## OH-terminated amorphous SiO2 (4.1 OH nm⁻²), band of the bend of OH bonded to Si (mixed with the Si-O stretch of OH bonded to Si; motion of the slab's own bonds; the 3rd highest in wavenumber of 3 such; 2 modes per cell) at the reacting site before the step O-H* + SiH3(NiPr2) → O-SiH3* + HNiPr2, 1.5 nm² surface cell
PBEsol results
remark: not checked against measurements; one small patch, and a learned potential made the glass
I_IR per cell (E ⊥ surface): 85 km/mol

## AlN(10-10) slab with a single H adsorbed on every top-layer N and a single NH2 on every top-layer Al, band of the Al-N stretch of NH bonded to Al and Hf (one mode per cell) at the reacting site after the step N-H* + Hf(NMe2)4 → N-Hf(NMe2)3* + HNMe2, 0.9 nm² surface cell
rev-vdW-DF2 results
remark: not checked against measurements; the product may have lower forms
I_IR per cell (E ⊥ surface): 54 km/mol

## OH-terminated amorphous InGaZnO4 (6.9 OH nm⁻²), band of the Ga-O stretch of OH bonded to Ga (the lower in wavenumber of 2 such; one mode per cell) at the reacting site after the step O-H* + AlMe3 → O-AlMe2* + CH4, 1.2 nm² surface cell
r²SCAN+rVV10 results
remark: not checked against measurements; one small patch, and a learned potential made the glass; the product may have lower forms
I_IR per cell (E ⊥ surface): 8.4 km/mol

## β-Si3N4(0001) with 6.0 NH2 and 6.0 NH per nm², band of the Si-N stretch of NH2 bonded to Si (mixed with the rock of CH3 bonded to Si; one mode per cell) at the reacting site after the step N-H* + SiMe3Cl → N-SiMe3* + HCl, 1.5 nm² cell
PBEsol results
remark: not checked against measurements; the product may have lower forms; rough, from few k-points
integrated IR absorption intensity per cell, summed over both in-plane polarisations: 170 km/mol